Computed values

reconstructed β-Si3N4(0001) surface, free of adsorbates, one impact of a neutral 25 eV O atom, impacting along the normal, with in-plane distances of 1.78 Å from N (0.8 Å below the surface top) and 0.46 Å from Si (1.9 Å below the surface top), at 0 K
functional: PBEsol on r2SCAN geometries
remark: not checked against measurements; one trajectory, not a mean
lasting energy change of the relaxed slab holding the O and whatever left it, at rest, relative to the untouched slab and the free projectile: -4.94 eV

a-SiO2 (free OH areal density 1.4 nm⁻²), one impact of a neutral 25 eV Kr atom, incident along the normal, aimed at a point 0.1 Å from the highest Si atom, on a line that passes 1.28 Å from O at the top and 1.96 Å from H 0.1 Å above the top, slab at 0 K
functional: r2SCAN+rVV10 on r2SCAN geometries
remark: not checked against measurements; one trajectory, not a mean; a learned potential made the glass
residual energy change ΔE (relaxed slab and departed species at rest minus unperturbed slab and free projectile): 3.44 eV